Computed values

crystal & symmetry & functional & calculated least direct gap [eV] \\
\hline
trigonal cesium hexafluorohafnate & P-3m1 & PBE & 7.17 \\